At the LDA level, Fe6ZnGe in P4/mmm (-0.8% biaxial strain in the (001) plane) shows a net magnetic moment μ of 1.68 μB/atom.